Formula; System; Functional; Remark; Result
α-cristobalite SiO2(101) with 4.9 single silanols per nm²; band of the free O-H stretch of hydrogen-bonded OH2 bonded to Mg (one mode per cell) at the reacting site before the step Mg-O-H* + Hf(NMe2)4 → Mg-O-Hf(NMe2)3* + HNMe2 (earlier: MgCp2 binds at O-H and loses Cp as CpH, then H2O replaces the grafted group's Cp with OH, releasing CpH), 1.6 nm² cell; r2SCAN+rVV10; "not checked against measurements; other bonds also changed, which the equation doesn't show"; I_IR per cell (E ⊥ surface) 36 km/mol
bare Ir(111); "band of the in-plane vibration of H bonded to three Ir (the higher in wavenumber of 2 such; one mode per cell) at the reacting site after the step Ru(EtCp)2 → C14H17Ru* + H* (Ru(EtCp)2 dissociates at a C-H bond of an ethyl's CH3), 1.0 nm² cell"; rev-vdW-DF2; "not checked against measurements; the product may have lower forms"; I_IR per cell (E ⊥ surface) 0.0 km/mol
β-Si3N4(0001) covered with OH (6.0 nm⁻²) and NH (6.0 nm⁻²); band of the O-H stretch of hydrogen-bonded OH bonded to Si (one mode per cell) at the reacting site after the step O-H* + HfCl4 → O-HfCl3* + HCl, A_cell = 1.5 nm²; DFT-PBEsol; "not checked against measurements; the product may have lower forms; rough, from few k-points"; in-plane IR intensity per cell (x + y) 1200 km/mol
otherwise H-covered Si0.25Ge0.75(001)-2×1; band of the scissor of BH2 bonded to two Si (one mode per cell) at the reacting site after the step B2H6(g) → BH3* + BH3(g) (at the two atoms of one dimer (bare Si and bare Si)), 2.5 nm² cell; DFT-PBEsol; "not checked against measurements; the product may have lower forms; rough, from few k-points"; in-plane IR intensity per cell (x + y) 2.8 km/mol
amorphous InGaZnO4 with 6.9 OH per nm²; "band of the Si-H stretch of SiH2 bonded to N and O (the higher in wavenumber of 2 such; one mode per cell) at the reacting site before the step O-SiH2(NHtBu)* + H2O → O-SiH2(OH)* + tBuNH2 (earlier: SiH2(NHtBu)2 binds at O-H and loses NHtBu as tBuNH2), 1.2 nm² cell"; rev-vdW-DF2; "not checked against measurements; one small patch, and a learned potential made the glass"; I_IR per cell (E ⊥ surface) 30 km/mol
hydroxylated α-Al2O3(0001) (15.3 bridging OH/nm²); "band of the O-H stretch of OH bonded to two Al (the lower in wavenumber of 2 such; one mode per cell) at the reacting site before the step O-H* + RuCp2 → O-Ru(C5H5)* + CpH, A_cell = 1.4 nm²"; DFT-PBEsol; not checked against measurements; I_IR per cell (E ⊥ surface) 6.8 km/mol
p(2×2)-O on Ru(0001) at a quarter monolayer in hcp hollows; "band of the rock of CH3 bonded to C (mixed with the twist of CH2 bonded to C and Zn; the 3rd highest in wavenumber of 4 such; 3 modes per cell) at the reacting site after the step ZnEt2 → ZnEt* + Et*, A_cell = 1.0 nm²"; r2SCAN+rVV10; "not checked against measurements; the product may have lower forms"; I_IR per cell (E ⊥ surface) 1.6 km/mol
clean (110) surface of molybdenum; band of the antisymmetric deformation of CH3 bonded to O (2 modes per cell) at the reacting site before the step OMe* → H2C=O* + H* (earlier: OMe is adsorbed alone), A_cell = 1.1 nm²; r2SCAN+rVV10; not checked against measurements; I_IR per cell (E ⊥ surface) 0.1 km/mol
otherwise H-covered Si(111); band of the Si-Cl stretch of Cl bonded to Si (2 modes per cell) at the reacting site after the step SiH2Cl2(g) → SiH2Cl* + Cl* (at two neighbouring top atoms (bare Si and bare Si)), 1.2 nm² cell; DFT-PBEsol; "not checked against measurements; the product may have lower forms; rough, from few k-points"; in-plane IR intensity per cell (x + y) 49 km/mol
one-third dissociated H2S monolayer on zinc-blende ZnS(110) (one molecule per surface Zn, fragments SH and H); band of the torsion of SH2 bonded to Zn (one mode per cell) at the reacting site after the step S-H* + MoO2Cl2 → S-MoO2Cl* + HCl, A_cell = 1.2 nm²; DFT-PBEsol; "not checked against measurements; the product may have lower forms; less sure, as it couples to atoms that were held"; I_IR per cell (E ⊥ surface) 2.6 km/mol
hydroxylated monoclinic HfO2(001) slab carrying 7.6 bridging OH groups per square nanometer; "band of the antisymmetric Hf-O stretch of OH bonded to two Hf (mixed with the bend of OH bonded to two Hf; symmetric Hf-O stretch of OH bonded to two Hf; 3 modes per cell) at the reacting site before the step O-H* + MoO2Cl2 → O-MoO2Cl* + HCl, A_cell = 1.1 nm²"; r2SCAN+rVV10; "not checked against measurements; less sure, as it couples to atoms that were held"; I_IR per cell (E ⊥ surface) 9.2 km/mol
uncovered AlN(10-10); "band of the antisymmetric Al-N stretch of N bonded to three Al and Si (mixed with the skeletal bend at Al bonded to four N; the higher in wavenumber of 2 such; 2 modes per cell) at the reacting site after the step SiMe3(NMe2) → SiMe3* + NMe2*, A_cell = 0.9 nm²"; DFT-PBEsol; "not checked against measurements; the product may have lower forms; rough, from few k-points"; in-plane IR intensity per cell (x + y) 500 km/mol
uncovered TiN(100); "band of the antisymmetric Ti-N stretch of N bonded to Mo and five Ti (the lower in wavenumber of 2 such; one mode per cell) at the reacting site after the step MoO2Cl2 → MoO2Cl* + Cl*, A_cell = 1.2 nm²"; r2SCAN+rVV10; "not checked against measurements; the product may have lower forms"; I_IR per cell (E ⊥ surface) 0.0 km/mol
hydroxyl-terminated bixbyite Y2O3(111) with 3.1 bridging OH groups per square nanometer; "band of the bend of OH bonded to three Y (the lower in wavenumber of 2 such; one mode per cell) at the reacting site before the step O-H* + SiMe3(NMe2) → O-SiMe3* + HNMe2, A_cell = 1.9 nm²"; DFT-PBEsol; "not checked against measurements; rough, from few k-points"; in-plane IR intensity per cell (x + y) 89 km/mol
p(2×2) asymmetric-dimer phase of bare Ge(100); "band of the antisymmetric N-C stretch of CH3 bonded to N (mixed with the rock of CH3 bonded to N; the higher in wavenumber of 2 such; 4 modes per cell) at the reacting site after the step Hf(NMe2)4 → Hf(NMe2)3* + NMe2*, A_cell = 1.3 nm²"; DFT-PBEsol; "not checked against measurements; another conformer than in r2SCAN+rVV10; the product may have lower forms"; I_IR per cell (E ⊥ surface) 8.2 km/mol
bare MgO(100); "band of the rock of CH3 bonded to Si (mixed with the antisymmetric Si-C stretch of CH3 bonded to Si; the 2nd highest in wavenumber of 3 such; one mode per cell) at the reacting site after the step SiMe3(NMe2) → SiMe3* + NMe2*, 1.4 nm² cell"; rev-vdW-DF2; "not checked against measurements; the product may have lower forms"; I_IR per cell (E ⊥ surface) 0.0 km/mol